PBEsol on HSE06 geometries run on m-ZrO2, complex formed by fluorine at an interstitial site and zirconium-site niobium, charge +1, spin 1/2, about C1 symmetry, nucleus: Zr with 7 O at 2.07 to 2.26 Å, 2.2 Å from the atom with the most spin (remark: a lower, rearranged state exists) finished: quadrupole coupling eQVzz/h of ⁹¹Zr = -35.0 MHz, net spin on the atom (in its Voronoi cell) = -0.013 electrons